DFT results

With rev-vdW-DF2 with spin-orbit coupling, we obtain for a bilayer of SnSSe (S-Sn-Se from the bottom) on ZrSe2 in AbC AbC stacking (sites lettered from the bottom, anions in capitals, strained to a common lattice) (remark: not checked against measurements; rough, as the gap is nearly or fully closed) a VBM at Γ relative to the vacuum level above of -5.408 eV, a contribution of layer 1 from the bottom to the valence band maximum of 100 %, a contribution of layer 2 from the bottom to the valence band maximum of 0.00 %, a CBM energy at the M point referenced to the top-surface vacuum level of -5.367 eV, a share of the CBM partial charge density in layer 1 from the bottom of 39 % and a share of the CBM partial charge density in layer 2 from the bottom of 61 %.

With RPBE//rev-vdW-DF2, we obtain for Ir(100) with an adlayer of O atoms (slab cell with a surface area of 1.19 nm²) a mean energy of formation per adsorbate from O2(g) at 0.8 per nm² of -1.69 eV, a mean energy of formation per adsorbate from O2(g) at 2.5 per nm² of -1.71 eV, a mean energy of formation per adsorbate from O2(g) at 5.0 per nm² of -1.71 eV, a mean energy of formation per adsorbate from O2(g) at 7.6 per nm² of -1.62 eV, a mean energy of formation per adsorbate from O2(g) at 10.1 per nm² of -1.43 eV and a mean energy of formation per adsorbate from O2(g) at 13.4 per nm² of -1.29 eV.

Calculations on a C atom (bonded to 2 H and 2 C) of intact adsorbed Si(nPr)(OMe)3 on bare Mo(110) surface (at a coverage of 0.65/nm²) with r2SCAN ΔSCF on r2SCAN+rVV10 geometries (remark: not checked against measurements; at best metastable, as a reacted form is lower) yield an initial-state part of the C 1s shift (relative to C bonded to 2 H and 2 C in gaseous Si(nPr)(OMe)3, after adding the adsorbate-free surface's work function) of 1.95 eV.

With GGA-PBEsol, we obtain for the band of the Mo-Cl stretch of Cl bonded to Mo (one mode per cell) at the reacting site after the step O-MoCl4* + H2O → O-MoCl3(OH)* + HCl (earlier: MoCl5 binds at O-H and loses Cl as HCl) on α-cristobalite SiO2(101) slab bearing 4.9 single silanols (≡Si-OH) per square nanometer of surface (1.6 nm² per periodic cell) (remark: the product may have lower forms) an average length of the bonds undergoing the stretching vibration of 2.259 Å.

Calculations on the point defect Mn_{In} in InSb with HSE (remark: this charge state isn't settled) yield a shortest Mn–Sb separation, defect charge -1 of 2.73 Å and a magnitude of the Mn displacement from its lattice site for defect charge -1 of 0.09 Å.

With optB88-vdW//rev-vdW-DF2, we obtain for the reaction 2 RuCl4(g) + 11 AlH(CH3)2(g) → Ru2Al3(s) + 8 AlH(CH3)Cl(g) + 3/2 H2(g) + 14 CH3(g) (remark: this method missed its lab check, putting depositions too far uphill) a reaction energy (electronic) of 7.43 eV, a reaction free energy at 200 °C with each gas at 1 bar of 0.11 eV, a reaction free energy at 300 °C with each gas at 1 bar of -1.20 eV and a reaction free energy at 400 °C with each gas at 1 bar of -2.48 eV.

Calculations on a C atom (in C12H10Co2O6; bonded to 3 H and C; one of 3 alike) of reacted dicobalt hexacarbonyl tert-butylacetylene (rearranged) on bare Al(111) surface (at a coverage of 0.91/nm²) with r2SCAN ΔSCF on r2SCAN+rVV10 geometries (remark: not checked against measurements; other products may be lower) yield an initial-state part of the C 1s shift (relative to C bonded to 3 H and C in gaseous CCTBA, after adding the adsorbate-free surface's work function) of -0.19 eV.

With PBEsol + Landauer transport, we obtain for Ru occupying Si sites at the (113) twin plane in C54 TiSi2 (2.79 solute atoms per square nanometre, a-axis shortest, c-axis longest) (remark: the same calculation in r2SCAN missed its lab check on pure metals' clean boundaries; the solute changed the boundary's structure; may not be converged) a solute contribution to the specific grain boundary resistance of 0.030 fΩ m², an area-normalized resistance of 1.69 fΩ m², a mean electron reflectivity of 50.3 % and a Landauer conductance per unit area of 0.2980 ×10¹⁵ S/m².

Calculations on polar orthorhombic (Pca21) Hf0.5Zr0.5O2 with Be on 3.12% of the cation sites and compensating vacancies on 1.56% of the O sites (biaxially strained (0%) (001) film, single Zr16Hf15BeO63 SQS, coherent polarization reversal by exchange of the polar and nonpolar spacer layers) with r2SCAN+rVV10 (remark: this method missed its lab check; real films switch at far lower fields) yield an intrinsic coercive field from the maximum slope of the switching path, forward of 11.2 MV/cm and an intrinsic coercive field from the maximum slope of the switching path, backward of 10.4 MV/cm.

With r²SCAN, we obtain for the point defect Ni_{N} in VN in P-6m2, No. 187 a partial charge on nickel from Bader analysis of -0.54 e, a μ(Ni) of 0 μ_B, a relaxation volume of 9.2 Å^3, a shortest Ni-V interatomic distance of 2.19 Å and a shortest Ni-N interatomic distance of 2.63 Å.

With r2SCAN on r2SCAN+rVV10 geometries, we obtain for a surface N atom (bonded to H and 2 Si, and to B of the adsorbate; 0.8 Å below the adsorbate-free surface's top heavy atom) beside intact adsorbed BCl3 on amorphous Si3N4 with 4.3 F and 4.3 NH per nm² (coverage 0.86 per nm²) (remark: one small patch, and a learned potential made the glass; the surface is metastable, as it has a lower form) a Bader atomic charge q(N) in the electronic ground state of -2.01 e and a final-state partial charge on N from Bader analysis, including the charge of the core hole of -1.64 e.

With r2SCAN ΔSCF on HSE06 geometries, we obtain for an O atom (bonded to 1 Al at 1.99 Å and 3 Ga at 2.02 to 2.06 Å; 2.6 Å from the defect's centre; 1.2 Å into the β-Ga2O3 from the interface) at an O vacancy (charge 0; 3.1 Å into the β-Ga2O3 from the interface) in a stack of β-phase Ga2O3(-201) with an amorphous Al2O3 overlayer (remark: atoms' shifts narrowly missed their lab check; one small model of the interface; the glass has partly ordered) a ΔBE of the O 1s level relative to the mean β-Ga2O3 line without the defect of -0.04 eV.